r2SCAN+U predicts that KCu3O2 (space group I41/acd) has a theoretical density of 4.28 g cm⁻³ and a ΔE vs. competing phases of 27 meV/atom.
r2SCAN+U predicts that MoO(SO4) (space group P21/m) has a theoretical density of 3.91 g cm⁻³ and a ΔE vs. competing phases of -77 meV/atom.